{"compound": "polar orthorhombic (Pca21) ZrO2 with Ge on 9.38% of the cation sites", "system": "stress-free, one quasi-random Zr29Ge3O64 cell, uniform polarization reversal with the polar and spacer layers swapping roles", "method": "HSE06 on r2SCAN+rVV10 geometries", "remark": "the polar phase is strongly distorted", "theoretical bandgap energy (at the transition state) [eV]": 5.70}